First-principles data

formula  symmetry  theory  absorptive part of the interband relative permittivity at 0.5 eV  absorptive part of the interband relative permittivity at 0.75 eV  absorptive part of the interband relative permittivity at 1 eV  absorptive part of the interband relative permittivity at 1.25 eV  absorptive part of the interband relative permittivity at 1.5 eV  absorptive part of the interband relative permittivity at 2 eV
La₆Ge₂SbSe₃  #12  r2SCAN+rVV10  0.76  2.9  6.8  8.8  9.2  7.0